Calculated properties

Within r2SCAN+rVV10, tetragonal Hf5Te4(110) on tetragonal Ti5Te4(110) is found to have a work of separation of 0.980 J m⁻², a shortest distance across the interface of 2.80 Å and a Φ(Hf5Te4) − Φ(Ti5Te4) of -0.343 eV.

Within r2SCAN+rVV10, Pm-3n V3Sn(111) on P6/mmm MgB2(10-10) is found to have a work of separation of 5.91 J m⁻², a shortest distance across the interface of 2.19 Å and a Φ(V3Sn) − Φ(MgB2) of -1.13 eV.

Within r2SCAN+rVV10, zinc-blende BeTe(110) on tetragonal PbTiO3(100) is found to have a work of separation of 0.686 J m⁻², a shortest distance across the interface of 1.55 Å and an interfacial dipole of 0.878 eV.

Within r2SCAN+rVV10, R-3m RbPrSe2(0001) on I-42d CuBS2(103) is found to have a work of separation of 0.275 J m⁻², a shortest distance across the interface of 3.26 Å and an interfacial dipole of -2.59 eV.